Simulation summary

Crystal; Symmetry; System; Theory; Remark; Result
pristine AlN(101̄0); -; "surface Al atom (bonded to 3 N, and to O of the adsorbate; level with the adsorbate-free surface's top heavy atom; Al-N 1.78 to 1.87 Å, Al-adsorbate O 1.97 Å) beside intact adsorbed CoCp(CO)2, at a coverage of 1.08/nm²"; HSE06 ΔSCF on r²SCAN+rVV10 geometries; "its lab check passed, but had no case like this; its calibration, in a metal, may not carry over"; BE(Al 2p3/2) relative to E_vac of the surface prior to adsorption (single-line experimental calibration) 78.01 eV
In_5 on clean TiC(100); -; no reaction with the surface; DFT (PBEsol); "the same calculation in r2SCAN+rVV10 missed its lab check; a larger cell may hold a lower, longer shape"; ΔE(upright or heaped − flat-lying) 0.38 eV
ordered Ga₀.₁₂₅Al₀.₈₇₅N; Cm; lead incorporated on the aluminum sublattice, alloy with ordered site occupancy, 2a crystallographic site with 4 adjacent nitrogen atoms, 1.90 Å away on average; DD-RSH-CAM; "spin-orbit coupling matters here, and is left out; a charge may not be stable; this method missed its lab check"; "(0/+1) defect level above the top of the valence band 4.01 eV; (0/+1) defect level below the bottom of the conduction band 1.98 eV; (-1/0) defect level above the top of the valence band 4.20 eV; (-1/0) defect level below the bottom of the conduction band 1.79 eV"
neutral aqueous hydrolysis of In(OH)₂(H₂O)–PH₂ (a cluster mimicking InP) at the In–P bond; -; 4 extra explicit H2O, pure water, hydrolysis reaction; PBE0-D3(BJ)/SMD//B3LYP-D4; "this method missed its lab check; includes the metal's uptake of water; the metal may hold too few waters"; ΔG_RC relative to isolated reactants (T = 25 °C) -11.2 kJ mol⁻¹
Zn₂SnO₄; P4₁22; iridium incorporated on the zinc sublattice, substitutional site 4a, coordination number 6 with O ligands, mean bond length at the site 2.13 Å; r2SCAN meta-GGA; -; "Bader charge of the Ir atom in charge state +3 1.96 e; Bader charge of the Ir atom in charge state +2 1.73 e; Bader charge of the Ir atom in charge state +1 1.38 e"
the gas-phase protolysis WH2Cp2 + HN(CH3)2 → WH(N(CH3)2)Cp2 + H2; -; -; PBE0-D3(BJ)//ωB97X-D3(BJ); the same calculation in ωB97M-V missed its lab check on transition metals' reaction enthalpies; enthalpy change from reactants to products at 298 K 43.5 kJ mol⁻¹
a-Ta₂O₅ (4.7 OH/nm²); -; "Cl atom (bonded to Hf; accepting an H bond from O; one of 3 alike) of intact adsorbed HfCl4, at a coverage of 0.79/nm²"; HSE06 ΔSCF on r²SCAN+rVV10 geometries; "its lab check passed, but had no case like this; one small patch, and a learned potential made the glass; the surface is metastable, as it has a lower form"; BE(Cl 2p3/2) relative to E_vac of the surface prior to adsorption (single-line experimental calibration) 203.09 eV
acetic acid on the clean IrO₂(110) surface; -; molecular adsorption, coverage 0.83 nm⁻²; r²SCAN+rVV10; "the thin slab distorts; at best metastable, as a reacted form is lower in r2SCAN+rVV10"; "Q_Bader(adsorbate), net 0.15 e; work function change upon adsorption -0.94 eV"
*SiCl₃ → *SiCl₂ + *Cl over Rh(100); -; -; rev-vdW-DF2; -; "transition-state Si–Cl bond length for the bond being broken 2.28 angstrom; ν_imag of the transition state (magnitude, slab frozen) 18 cm⁻¹; net Bader charge of the adsorbate at the transition state 0.04 e; ZPE correction to E_a,fwd -0.01 eV"
the reaction SiH3N(CH3)2* → N(CH3)2* + SiH3* on Ni/Si-terminated NiSi(111) precovered with 1.9 (EtCp) per nm²; -; 1.54 nm² cell; RPBE//rev-vdW-DF2; the reactant is unbound in this method, so this means little; intrinsic activation energy of the surface step, from the adsorbed reactant 0.22 eV
Si/Ti-terminated TiSi(210) with one outermost Si atom replaced by Ni; -; lattice constants b < c < a; rev-vdW-DF2; this method missed its lab check on pure metals; "substitution energy relative to bulk Si and ferromagnetic bulk Ni 1.73 eV; segregation energy ΔE_seg referenced to a like site 5.0 Å beneath the surface (negative values favour this site) 0.87 eV"
bare a-Al₂O₃; -; one impact of a neutral 25 eV Ar atom, normal impact, 0.1 Å off the highest Al site, straight-line path 0.10 Å from an Al 0.5 Å beneath the top and 1.69 Å from an O at the top, slab temperature 0 K; r²SCAN molecular dynamics; "not checked against measurements; one trajectory, not a mean; a learned potential made the glass"; "number of the slab's bonds left broken between the atoms that remain, after relaxing 1; bond formation count in the slab between the remaining atoms, after relaxing 3"
amorphous Ga2O3; -; "Ga atom (bonded to 5 O; 3.67 Å from the defect) at an O vacancy holding two H (charge +2; as one H on metal and a hydroxyl; the missing O was bonded to 3 Ga; nearest metals Ga at 1.9 Å, Ga at 2.3 Å, Ga at 2.5 Å, Ga at 2.7 Å and Ga at 2.9 Å)"; r2SCAN meta-GGA; "not checked against measurements; a learned potential made the glass; without the cell's charged background, about 0.2 eV higher per unit of positive charge; with the core hole its sign may differ"; "Ga 1s binding energy shift without final-state effects, relative to the Ga average in the defect-free film -0.07 eV; defect-induced initial-state shift in the Ga 1s binding energy of the same atom -0.11 eV"
reaction Ru(CH2CHCHCH2)(PhEt)* → Ru(CH2CHCHCH)(PhEt)* + H* on Ru(10-15) precovered with 1.2 PhEt per nm²; -; 1.69 nm² cell, PhEt: ethylbenzene; harmonic transition-state theory on r²SCAN+rVV10//rev-vdW-DF2; "the same calculation in rev-vdW-DF2 missed its lab check on clean surfaces' barriers; may be too fast, as any rise to the separated fragments isn't counted"; log10 of the reactive sticking coefficient at 300 °C, neglecting site blocking by the layer 0.0
A-type La₂O₃; -; nickel incorporated on the lanthanum sublattice, charge 0, spin 3/2, about C3v symmetry, nucleus: La with 7 O at 2.34 to 2.74 Å, 3.34 Å from the atom with the most spin, mean of 3 alike; PBEsol on HSE06 geometries; "hardly checked against measurements for such a metal; the isotropic part lacks core polarization"; "isotropic hyperfine constant a_iso of ¹³⁹La -1.70 MHz; b(¹³⁹La) (A∥ = a_iso + 2b) 0.46 MHz"
amorphous mixed oxide of indium, gallium and zinc in the atomic proportions 1:3:6; -; "Zn atom (bonded to 5 O; to 4 O without the defect; 3.89 Å from the defect) at an O vacancy holding two H (charge 0; as two H on metals; the missing O was bonded to 1 Ga and 3 Zn; nearest metals Ga at 1.6 Å, Zn at 2.1 Å, Zn at 2.2 Å, Zn at 2.7 Å and Zn at 3.4 Å)"; r2SCAN meta-GGA; "not checked against measurements; a learned potential made the glass; with the core hole its sign may differ"; "Zn 1s binding energy shift without final-state effects, relative to the Zn average in the defect-free film -0.02 eV; defect-induced initial-state shift in the Zn 1s binding energy of the same atom 0.06 eV"
H interstitial near the nitrided SiO₂/4H-SiC interface on the polar faces; -; in a-SiO₂ at a distance of 0.3 Å from interface 2, where the 4H-SiC (0001̄) C face meets nitrided SiO₂, attached to 1 N when q = +1 and 1 C when q = -1; HSE06 hybrid DFT; "one site in one model; its rebonding leaves an atom further out short of a bond; this method missed its lab check"; isotropic C1̄3 hyperfine coupling of the atom with the most spin at charge state 0 101.2 MHz
the reaction Si3H8* → SiH3SiHSiH3* + H* on Si-terminated C54-TiSi2(111) precovered with 4.4 CH3CH(CH3)O per nm²; -; 1.36 nm² cell; rev-vdW-DF2; "this method missed its lab check on clean surfaces' barriers; the layer has a lower arrangement that the search missed; the surface itself rearranges; counts from the reactant's rearranged layer; the top may be too high, as its layer is in a higher form than the reactant's; the search may have missed a lower arrangement of the layer"; transition-state level on the energy profile, with the gas-phase reactant as zero 1.68 eV
Al(CH3)2 adsorbed on Al-terminated RuAl(100) precovered with 13.0 F per nm²; -; 1.07 nm² cell; RPBE//rev-vdW-DF2; "the same calculation in rev-vdW-DF2 missed its lab check on clean surfaces; the surface itself rearranges"; formation energy (reference species: Al(s), CH₄(g), H₂(g)) -0.40 eV
wet-etch step in which HF in water breaks the V-O bond of the V₂O₅ cluster model VO(OH)₂-OVO(OH)₂; -; 1 M etchant, 3 more waters treated explicitly, bond from the metal to the incoming group forms first; ωB97M-V/C-PCM//B3LYP-D4; "this method missed its lab check; includes the metal's uptake of water; the metal may hold too few waters; forms with a further bridge, which can be much lower, were left out"; "ΔG_RC relative to isolated reactants (T = 25 °C) 33.0 kJ mol⁻¹; relative free energy ΔG of IM1 at 25 °C (bond still intact, new ligand other than water at the metal centre, separated reactants taken as zero) 6.7 kJ mol⁻¹; relative free energy of the second transition structure (H transfer) at 25 °C, with the sum of the isolated reactants set to zero 67.9 kJ mol⁻¹; Gibbs free energy of the second intermediate (bond intact, new non-water ligand on the metal) relative to the separated reactants at 25 °C 38.0 kJ mol⁻¹; relative Gibbs energy of TS3 (V-O scission, 25 °C, separated reactants = 0) 51.1 kJ mol⁻¹"
the reaction Si2H6* → SiH3SiH2* + H* on Si-terminated MnP-type RhSi(011) (axes b < a < c) precovered with 12.6 Si per nm²; -; 1.58 nm² cell; RPBE//rev-vdW-DF2; "not checked against measurements; the search may have missed a lower arrangement of the layer"; reaction energy E_rxn, non-interacting separate adsorbates -0.78 eV
neutral complex [Hf(C₇H₃NO₄)(OH)₂(H₂O)₂] in water; -; "pentagonal bipyramidal, singlet, ligand bound by 2 carboxyl O and 1 ring N; ligand, in any protonation state: dipicolinate"; ωB97M-V/SMD//B3LYP-D4 with no outer waters; -; "highest occupied orbital eigenvalue ε_H -10.208 eV; LUMO energy (may be a diffuse state) -0.139 eV; ΔG_solv (implicit solvent) -192.5 kJ mol⁻¹; molecular dipole moment 10.32 D"
4H-SiC; P63mc; Si on C's site next to vanadium (V, which isn't a vacancy) on Si's site, 4H polytype, charge 0, spin 1/2, on the quasi-cubic site of C and the quasi-cubic site of Si, about C1 symmetry, nucleus: Si with 4 C at 1.86 to 1.94 Å, 2.67 Å from the atom with the most spin; DD-PBE0 on HSE06 geometries; the isotropic part lacks core polarization; "isotropic ²⁹Si hyperfine parameter A_iso -22.0 MHz; ²⁹Si anisotropic HFCC A_aniso (A∥ = A_iso + 2A_aniso) -0.87 MHz"
Si dangling bond (backed by two N and one O) with added S near the interface of SiO2 on Si3N4; -; 0.7 Å from interface 2 on the amorphous Si₃N₄ side; HISS; "one site in one model; the site was built around H, so may be tight; a lower structure may be missing; not checked against measurements"; "E_b(S) at constant q = 0 (vs. free S atom, E_b > 0 means bound) 3.12 eV; E_b(S) at constant q = -1 (vs. free S atom, E_b > 0 means bound) 3.78 eV; energy released on binding a free S atom, with the Fermi level at mid-gap of amorphous Si₃N₄ 3.39 eV; E_b(S) at E_F = E_C of a-Si₃N₄ (vs. free S atom, E_b > 0 means bound) 3.78 eV"